Computed values

HSE06 hybrid DFT gives a regular O atom (as a self-trapping site) near the interface of amorphous HfO2 on amorphous SiO2 (4.6 Å deep in the a-HfO₂ layer measured from interface 2, bonded to 2 Hf) (remark: one site in one model; shallow levels aren't counted; the defect moves or rebonds away from this site; a charge that is stable in HSE06 wasn't tried in r2SCAN) a stable charge with the Fermi level at the VBM of amorphous HfO2 of 3 e and a stable charge with the Fermi level at the CBM of amorphous HfO2 of 0.00 e.